Calculated properties

| compound | method | energy relative to the starting structure [eV] |
|---|---|---|
| Si: silicon with 1 Al and 1 F added, in charge state +1, structure db3b70 | PBEsol | 0.28 |
| HfO2: monoclinic HfO2 with 2 N and 1 O added, structure f2ef5c | PBEsol | -0.50 |
| SiO2: α-quartz with 2 O added, structure da75fe | r2SCAN | -3.76 |
| TiN: the TiN(001) surface with 1 O and 2 H added, and 1 Ti removed, structure 3717ed | PBEsol | -1.68 |